compound; space group; method; states at the Fermi level [per eV per atom]
Y5CS5; C2/m; r2SCAN; 0.19